{"formula": "Na on Hf's site in amorphous Hf41Si11N48", "case": "mean over sites", "xc": "PBEsol on r²SCAN geometries", "remark": "not checked against measurements; a learned potential made the glass; sites were chosen for an easy hop of the host's atom", "E_b(solute–V_Hf), neighbouring pair, positive for attraction [eV]": -0.26}